DFT results

## hydroxylated α-quartz SiO2(10-10) with 7.6 vicinal silanols nm⁻², etch step (*O)3SiF + Cl2(g) → (*O)2SiClF + *OCl (Cl2 breaking the Si-O back bond), 1.31 nm² supercell
RPBE//r2SCAN+rVV10 results
remark: r2SCAN+rVV10 missed its lab check on barriers; a lower path may exist; the reference surface relaxed to a lower form
activation barrier (from the adsorbed state): 4.21 eV
transition-state energy (relative to the separated reactants): 4.29 eV
reverse barrier: 0.85 eV
overall barrier (largest rise from any state to a later one): 4.29 eV